{"compound": "ScZr4Te8 (scandium zirconium telluride)", "space_group": "R-3m", "method": "r2SCAN+rVV10", "electrons per atom (filled shells, Sc 3d)": 1.9, "band centre from the Fermi level (filled shells, Sc 3d) [eV]": -3.10, "electrons per atom (filled shells, Zr 4d)": 3.0, "band centre from the Fermi level (filled shells, Zr 4d) [eV]": -3.00, "electrons per atom (filled shells, Te 5s)": 1.8, "band centre from the Fermi level (filled shells, Te 5s) [eV]": -11.75}
{"compound": "La2NiRh4P3 (lanthanum nickel rhodium phosphide)", "space_group": "P-4m2", "method": "r²SCAN", "electrons per atom (filled shells, Rh 4d)": 8.3, "band centre from the Fermi level (filled shells, Rh 4d) [eV]": -3.21, "electrons per atom (filled shells, P 3p)": 3.5, "band centre from the Fermi level (filled shells, P 3p) [eV]": -4.56}
{"compound": "Ca-Ag-Al compound CaAg10Al2", "space_group": "Fmmm", "method": "r²SCAN", "electrons per atom (filled shells, Ag 4d)": 9.8, "band centre from the Fermi level (filled shells, Ag 4d) [eV]": -5.06, "electrons per atom (filled shells, Al 3p)": 2.8, "band centre from the Fermi level (filled shells, Al 3p) [eV]": -3.59}
{"compound": "RuAg2Zn5", "space_group": "I4/mmm", "method": "r²SCAN", "electrons per atom (filled shells, Ru 4d)": 8.1, "band centre from the Fermi level (filled shells, Ru 4d) [eV]": -2.13, "electrons per atom (filled shells, Ag 4d)": 9.9, "band centre from the Fermi level (filled shells, Ag 4d) [eV]": -5.45, "electrons per atom (filled shells, Zn 3d)": 10, "band centre from the Fermi level (filled shells, Zn 3d) [eV]": -7.76}